compound; case; method; remark; result
Ca and Hf co-doped wurtzite GaN (8.33% and 8.33% of cation sites, respectively); fully relaxed, single Ga40Ca4Hf4N48 SQS, single domain; r2SCAN meta-GGA; not checked against measurements; "piezoelectric tensor element e33 1.06 C m⁻²; piezoelectric tensor element e31 -0.43 C m⁻²; piezoelectric tensor element e15 -0.29 C m⁻²; piezoelectric stress constant e31,f of a clamped thin film -0.81 C m⁻²"
Mg and Ti co-doped wurtzite GaN (16.7% and 16.7% of cation sites, respectively); single-domain (0001) epitaxial film, 0% biaxial strain, alloy modeled by one Ga32Mg8Ti8N48 SQS; r²SCAN+rVV10; not checked against measurements; "piezoelectric tensor element e33 1.15 C m⁻²; piezoelectric tensor element e31 -0.44 C m⁻²; piezoelectric tensor element e15 -0.24 C m⁻²; piezoelectric stress constant e31,f of a clamped thin film -0.88 C m⁻²"
Mg and Si co-doped wurtzite AlN (8.33% and 8.33% of cation sites, respectively); single-domain (0001) epitaxial film, 0% biaxial strain, alloy modeled by one Al40Mg4Si4N48 SQS; DFT-LDA; not checked against measurements; "piezoelectric tensor element e33 1.64 C m⁻²; piezoelectric tensor element e31 -0.65 C m⁻²; piezoelectric tensor element e15 -0.37 C m⁻²; piezoelectric stress constant e31,f of a clamped thin film -1.18 C m⁻²"
wurtzite-structure GaN with 8.33% of its cation sites occupied by Fe; fully relaxed, single Ga44Fe4N48 SQS, single domain; r²SCAN+rVV10; not checked against measurements; "piezoelectric tensor element e33 0.78 C m⁻²; piezoelectric tensor element e31 -0.43 C m⁻²; piezoelectric tensor element e15 -0.28 C m⁻²; piezoelectric stress constant e31,f of a clamped thin film -0.64 C m⁻²"
o-Hf0.5Zr0.5O2 (Pca2₁, polar); single-domain (111) epitaxial film at -3% in-plane biaxial strain, single Hf16Zr16O64 SQS, 1 ∥ long axis, 3 ∥ polarization defined relative to the fluorite phase; r2SCAN meta-GGA; not checked against measurements; "piezoelectric tensor element e33 -2.08 C m⁻²; piezoelectric tensor element e31 -1.28 C m⁻²; piezoelectric tensor element e32 -1.88 C m⁻²; piezoelectric tensor element e15 -0.15 C m⁻²; piezoelectric tensor element e24 0.79 C m⁻²"
cerium-doped ZrO2 in the polar Pca2_1 phase, Ce on 6.25% of cation sites; unstressed, one Zr30Ce2O64 special quasi-random structure, single-domain, long axis labelled 1, positive 3 along the polarization relative to the fluorite parent phase; DFT-LDA; not checked against measurements; "piezoelectric tensor element e33 -1.90 C m⁻²; piezoelectric tensor element e31 -1.12 C m⁻²; piezoelectric tensor element e32 -1.73 C m⁻²; piezoelectric tensor element e15 -0.13 C m⁻²; piezoelectric tensor element e24 0.78 C m⁻²"
polar orthorhombic (Pca21) HfO2 with Mg on 6.25% of the cation sites and compensating vacancies on 3.12% of the O sites; unstressed, one Hf30Mg2O62 special quasi-random structure, single-domain, long axis labelled 1, positive 3 along the polarization relative to the fluorite parent phase; DFT-LDA; not checked against measurements; "piezoelectric tensor element e33 -0.93 C m⁻²; piezoelectric tensor element e31 -0.57 C m⁻²; piezoelectric tensor element e32 -1.02 C m⁻²; piezoelectric tensor element e15 0.05 C m⁻²; piezoelectric tensor element e24 0.72 C m⁻²"
wurtzite AlN with Sc on 50% of the cation sites; stress-free, one quasi-random Al24Sc24N48 cell, single domain; r2SCAN meta-GGA; -; "piezoelectric tensor element e33 3.60 C m⁻²; piezoelectric tensor element e31 -0.85 C m⁻²; piezoelectric tensor element e15 -0.12 C m⁻²; piezoelectric stress constant e31,f of a clamped thin film -4.68 C m⁻²"
Hf0.5Zr0.5O2 (polar orthorhombic, No. 29) doped with Y and Ta on 6.25% and 6.25% of the cation sites respectively; single-domain (001) epitaxial film at +2% in-plane biaxial strain, single Hf14Zr14Y2Ta2O64 SQS, 1 ∥ long axis, 3 ∥ polarization defined relative to the fluorite phase; r2SCAN meta-GGA; not checked against measurements; "piezoelectric tensor element e33 -2.36 C m⁻²; piezoelectric tensor element e31 -4.17 C m⁻²; piezoelectric tensor element e32 -2.36 C m⁻²; piezoelectric tensor element e15 -0.77 C m⁻²; piezoelectric tensor element e24 0.37 C m⁻²"
polar orthorhombic (Pca21) Hf0.5Zr0.5O2 with Sc on 6.25% of the cation sites and compensating vacancies on 1.56% of the O sites; single-domain (001) epitaxial film at -1% in-plane biaxial strain, single Hf15Zr15Sc2O63 SQS, 1 ∥ long axis, 3 ∥ polarization defined relative to the fluorite phase; r²SCAN+rVV10; not checked against measurements; "piezoelectric tensor element e33 -1.02 C m⁻²; piezoelectric tensor element e31 -0.90 C m⁻²; piezoelectric tensor element e32 -1.51 C m⁻²; piezoelectric tensor element e15 -0.09 C m⁻²; piezoelectric tensor element e24 0.74 C m⁻²"
wurtzite-structure Al0.67Sc0.33N with 8.33% of its cation sites occupied by La; single-domain (0001) epitaxial film, -2% biaxial strain, alloy modeled by one Al28Sc16La4N48 SQS; DFT-LDA; not checked against measurements; "piezoelectric tensor element e33 2.21 C m⁻²; piezoelectric tensor element e31 -0.69 C m⁻²; piezoelectric tensor element e15 -0.65 C m⁻²; piezoelectric stress constant e31,f of a clamped thin film -1.88 C m⁻²"
wurtzite-structure GaN with 8.33% of its cation sites occupied by In; fully relaxed, single Ga44In4N48 SQS, single domain; HSE06 hybrid DFT; not checked against measurements; "piezoelectric tensor element e33 0.81 C m⁻²; piezoelectric tensor element e31 -0.43 C m⁻²; piezoelectric tensor element e15 -0.30 C m⁻²; piezoelectric stress constant e31,f of a clamped thin film -0.64 C m⁻²"
o-ZrO2 (Pca2₁, polar); (011) film, +1% biaxial strain, single domain, axis 1 = long axis, axis 3 ∥ P (fluorite reference); DFT (PBEsol); not checked against measurements; "piezoelectric tensor element e33 -1.62 C m⁻²; piezoelectric tensor element e31 -2.05 C m⁻²; piezoelectric tensor element e32 -1.97 C m⁻²; piezoelectric tensor element e15 -0.38 C m⁻²; piezoelectric tensor element e24 0.74 C m⁻²"
Zn and V co-doped wurtzite AlN (8.33% and 4.17% of cation sites, respectively); fully relaxed, single Al42Zn4V2N48 SQS, single domain; r²SCAN+rVV10; not checked against measurements; "piezoelectric tensor element e33 1.41 C m⁻²; piezoelectric tensor element e31 -0.55 C m⁻²; piezoelectric tensor element e15 -0.28 C m⁻²; piezoelectric stress constant e31,f of a clamped thin film -0.98 C m⁻²"
wurtzite-structure AlN with 2.08% of its cation sites occupied by B; fully relaxed, single Al47BN48 SQS, single domain; r2SCAN meta-GGA; not checked against measurements; "piezoelectric tensor element e33 1.44 C m⁻²; piezoelectric tensor element e31 -0.56 C m⁻²; piezoelectric tensor element e15 -0.28 C m⁻²; piezoelectric stress constant e31,f of a clamped thin film -0.96 C m⁻²"
Ga-doped wurtzite Zn0.67Mg0.33O with Ga on 12.5% of cation sites and charge-compensating vacancies on 6.25% of cation sites; fully relaxed, single Zn23Mg16Ga6O48 SQS, single domain; r2SCAN meta-GGA; not checked against measurements; "piezoelectric tensor element e33 1.66 C m⁻²; piezoelectric tensor element e31 -0.63 C m⁻²; piezoelectric tensor element e15 -0.40 C m⁻²; piezoelectric stress constant e31,f of a clamped thin film -1.70 C m⁻²"
Ca and Si co-doped wurtzite AlN (8.33% and 8.33% of cation sites, respectively); single-domain (0001) epitaxial film, -3% biaxial strain, alloy modeled by one Al40Ca4Si4N48 SQS; r²SCAN+rVV10; not checked against measurements; "piezoelectric tensor element e33 0.95 C m⁻²; piezoelectric tensor element e31 -0.66 C m⁻²; piezoelectric tensor element e15 -0.62 C m⁻²; piezoelectric stress constant e31,f of a clamped thin film -0.94 C m⁻²"
polar orthorhombic (Pca21) Hf0.5Zr0.5O2 with Y on 6.25% of the cation sites and compensating vacancies on 1.56% of the O sites; single-domain (001) epitaxial film at +3% in-plane biaxial strain, single Hf15Zr15Y2O63 SQS, 1 ∥ long axis, 3 ∥ polarization defined relative to the fluorite phase; r²SCAN+rVV10; not checked against measurements; "piezoelectric tensor element e33 -2.38 C m⁻²; piezoelectric tensor element e31 -3.72 C m⁻²; piezoelectric tensor element e32 -2.27 C m⁻²; piezoelectric tensor element e15 -0.71 C m⁻²; piezoelectric tensor element e24 0.30 C m⁻²"
polar orthorhombic (Pca21) HfO2 with Pb on 6.25% of the cation sites and compensating vacancies on 3.12% of the O sites; stress-free, one quasi-random Hf30Pb2O62 cell, single domain, axis 1 the long one and 3 along the polarization as counted from fluorite; DFT-LDA; not checked against measurements; "piezoelectric tensor element e33 -1.39 C m⁻²; piezoelectric tensor element e31 -1.34 C m⁻²; piezoelectric tensor element e32 -1.56 C m⁻²; piezoelectric tensor element e15 -0.16 C m⁻²; piezoelectric tensor element e24 0.61 C m⁻²"
polar orthorhombic (Pca21) ZrO2 with Gd on 12.5% of the cation sites and compensating vacancies on 3.12% of the O sites; stress-free, one quasi-random Zr28Gd4O62 cell, single domain, axis 1 the long one and 3 along the polarization as counted from fluorite; DFT (PBEsol); "not checked against measurements; a more distorted form of the stress-free polar phase is lower"; "piezoelectric tensor element e33 -1.04 C m⁻²; piezoelectric tensor element e31 -0.16 C m⁻²; piezoelectric tensor element e32 -1.07 C m⁻²; piezoelectric tensor element e15 0.03 C m⁻²; piezoelectric tensor element e24 0.86 C m⁻²"
wurtzite AlN with Mg on 16.7% of the cation sites and V on 8.33% of the cation sites; stress-free, one quasi-random Al36Mg8V4N48 cell, single domain; DFT (PBEsol); not checked against measurements; "piezoelectric tensor element e33 1.71 C m⁻²; piezoelectric tensor element e31 -0.58 C m⁻²; piezoelectric tensor element e15 -0.27 C m⁻²; piezoelectric stress constant e31,f of a clamped thin film -1.27 C m⁻²"
polar orthorhombic (Pca21) Hf0.5Zr0.5O2 with Sc on 3.12% of the cation sites and P on 3.12% of the cation sites; stress-free, one quasi-random Hf15Zr15ScPO64 cell, single domain, axis 1 the long one and 3 along the polarization as counted from fluorite; DFT-LDA; not checked against measurements; "piezoelectric tensor element e33 -1.44 C m⁻²; piezoelectric tensor element e31 -1.33 C m⁻²; piezoelectric tensor element e32 -1.50 C m⁻²; piezoelectric tensor element e15 -0.13 C m⁻²; piezoelectric tensor element e24 0.72 C m⁻²"
HfO2 (polar orthorhombic, No. 29) doped with Y and Nb on 6.25% and 6.25% of the cation sites respectively; unstressed, one Hf28Y2Nb2O64 special quasi-random structure, single-domain, long axis labelled 1, positive 3 along the polarization relative to the fluorite parent phase; r2SCAN meta-GGA; not checked against measurements; "piezoelectric tensor element e33 -1.34 C m⁻²; piezoelectric tensor element e31 -2.04 C m⁻²; piezoelectric tensor element e32 -1.55 C m⁻²; piezoelectric tensor element e15 -0.31 C m⁻²; piezoelectric tensor element e24 0.69 C m⁻²"
Zn and Hf co-doped wurtzite AlN (16.7% and 16.7% of cation sites, respectively); single-domain (0001) epitaxial film, +1% biaxial strain, alloy modeled by one Al32Zn8Hf8N48 SQS; r2SCAN meta-GGA; not checked against measurements; "piezoelectric tensor element e33 2.31 C m⁻²; piezoelectric tensor element e31 -0.57 C m⁻²; piezoelectric tensor element e15 -0.21 C m⁻²; piezoelectric stress constant e31,f of a clamped thin film -1.70 C m⁻²"